## the gas-phase reaction GeMe3(acac) → GeMe2(acac) + Me, acac: acetylacetonato
ωB97M-V//PBE0-D3(BJ) results
bond dissociation enthalpy at 298 K: 247.4 kJ/mol
Gibbs energy of reaction at 298 K and 1 bar: 206 kJ/mol
Gibbs energy of reaction at 500 K and 1 bar: 175 kJ/mol
Gibbs energy of reaction at 700 K and 1 bar: 145 kJ/mol

## gas-phase reaction TaCl3(OH)2 → TaCl3(OH) + OH
ωB97M(2)//PBE0-D3(BJ) results
remark: not checked against measurements
bond dissociation enthalpy at 298 K: 440.4 kJ/mol

## gas-phase reaction AsMe2(NEt2) → AsMe2 + NEt2
ωB97M(2)//PBE0-D3(BJ) results
remark: not checked against measurements
bond dissociation enthalpy at 298 K: 242.9 kJ/mol

## gas-phase reaction Ag(hfac)(SMe2) → Ag(hfac) + Me2S, hfac: hexafluoroacetylacetonato
CCSD(T)//PBE0-D3(BJ) results
remark: not checked against measurements
bond dissociation enthalpy at 298 K: 120.0 kJ/mol